DFT results

pristine monoclinic HfO2(-111), surface Hf atom (bonded to 6 O, and to O of the adsorbate; 0.8 Å below the adsorbate-free surface's top heavy atom) beside intact adsorbed Si(OEt)4, coverage 0.76 per nm² / r2SCAN+rVV10 / minimum bond distance r_min(Hf–O): 2.00 Å / maximum Hf–O bond length: 2.31 Å / bond length between surface Hf and adsorbate O: 2.23 Å